Calculated properties

In2O3 in the amorphous state, O atom (bonded to 4 In; 3.02 Å from the defect) at interstitial H (charge +1; as a hydroxyl; nearest metals In at 2.4 Å, In at 2.6 Å, In at 2.7 Å, In at 2.9 Å and In at 3.0 Å); DFT (r2SCAN) (remark: such values missed their lab check; a learned potential made the glass); oxygen-17 quadrupolar coupling C_Q: 2.02 MHz; electric field gradient asymmetry parameter: 0.81
a-Ga-Zn-O (cation ratio Ga:Zn = 1:5), O atom (of a hydroxyl; neighbours Zn at 2.00 Å (which has 4 O), Zn at 2.11 Å (4 O), Zn at 2.14 Å (4 O); H at 0.972 Å; 0.97 Å from the defect) at interstitial H (charge +1; as a hydroxyl; nearest metals Zn at 2.4 Å, Zn at 2.5 Å, Zn at 2.5 Å, Zn at 2.6 Å and Zn at 2.6 Å), convolved with a 1 eV broadening function, energies calibrated on the observed peak of ZnO; r²SCAN with a full core hole (remark: such values missed their lab check; a learned potential made the glass); oxygen K-edge photoabsorption onset (defined by σ reaching 0.25 Mb): 533.56 eV; centre of gravity of the oxygen K-edge X-ray absorption spectrum over 528–548 eV: 539.24 eV; energy of the 1st of 3 peaks in the oxygen K-edge X-ray absorption spectrum: 535.0 eV; O K-edge NEXAFS peak energy (2nd peak out of 3): 538.8 eV; O K-edge absorption peak energy (3rd of 3 peaks): 545.0 eV
interstitially incorporated Ir in amorphous MgSiO3, q = -1 e, Fermi level in mid-gap, arithmetic mean over the global-minimum sites of the cells; HSE06 on r²SCAN geometries (remark: not checked against measurements; a learned potential made the glass); formation energy with μ_Ir set to the energy of an isolated Ir atom: -1.76 eV
HfS2 (space group P-3m1), 1T polytype, in shear on (0001) along [2-1-10], other stresses relaxed; r²SCAN+rVV10 (remark: the indices depend on the axes' setting, which may be turned 180° about c from the usual one); length of the most stretched Hf–S bond at 0% shear strain: 2.540 Å; length of the most stretched Hf–S bond at 1.4% shear strain: 2.540 Å; length of the most stretched Hf–S bond at 3.5% shear strain: 2.541 Å; length of the most stretched Hf–S bond at 5.2% shear strain: 2.541 Å; length of the most stretched Hf–S bond at 6.1% shear strain: 2.541 Å; length of the most stretched Hf–S bond at 7% shear strain: 2.541 Å
a-In-Zn-O (cation ratio In:Zn = 1:2), O atom (neighbours Zn at 1.89 Å (which has 5 O), Zn at 1.98 Å (2 O), Zn at 2.01 Å (5 O), In at 2.16 Å (6 O); 3.8 Å from the defect) at an O vacancy holding one H (charge -1; as H on metal; the missing O was bonded to 5 Zn; nearest metals Zn at 1.8 Å, Zn at 1.9 Å, Zn at 2.1 Å, Zn at 2.2 Å and Zn at 2.3 Å); r²SCAN ΔSCF (remark: not checked against measurements; a learned potential made the glass; it may ionize in a larger cell; metals trap two of the electrons, and in HSE06 such forms are almost never as stable as charge +1; without the cell's charged background, about 0.2 eV higher per unit of positive charge); O 1s XPS binding energy shift vs. the mean over O atoms in the defect-free film: -0.35 eV
alpha-Si3N4 (space group P31c), C on Si's site, on the 6c site with 4 N neighbours at a mean 1.74 Å; DFT (r2SCAN); number of unpaired electrons (q = +1): 1
a-In-Ga-O (cation ratio In:Ga = 1:2), O atom (of those within 4 Å) whose 1s level changes most at interstitial H (charge -1); r²SCAN ΔSCF (remark: not checked against measurements; a learned potential made the glass; without the cell's charged background, about 0.2 eV higher per unit of positive charge; some sites include a lasting rearrangement of the glass; most sites probably have a lower form); average O 1s binding energy shift of 32 sites with respect to the O average in the defect-free film: -0.33 eV; O 1s core-level binding energy shift relative to the O average in the defect-free film (minimum over 32 sites): -1.30 eV; ΔBE(O 1s) relative to the O mean in the defect-free film (max of 32 sites): 0.79 eV; average O 1s chemical shift for oxygen bonded to 3 Ga (3 sites, relative to the mean oxygen binding energy in the defect-free film): 0.20 eV; O 1s core-level shift (CLS) from the mean O 1s binding energy of the defect-free film, averaged over the 6 sites with 2 In and 1 Ga nearest neighbours: -0.54 eV; O 1s core-level shift (CLS) from the mean O 1s binding energy of the defect-free film, averaged over the 4 sites with 2 In and 2 Ga nearest neighbours: -0.22 eV
hexagonal La2O3 (space group P-3m1), vacancy of O next to interstitial H, charge -3, spin 1, on the O site with 4 La at a mean 2.39 Å, about C3v symmetry, nucleus: La with 6 O at 2.41 to 2.87 Å, 3.71 Å from the atom with the most spin; DD-PBE0 on HSE06 geometries (remark: hardly checked against measurements for such a metal; not fully relaxed; the orbital term is left out, and may be large; the isotropic part lacks core polarization); isotropic HFCC for lanthanum-139: -87.2 MHz; anisotropic ¹³⁹La hyperfine coupling constant b (A∥ = a + 2b): 1.65 MHz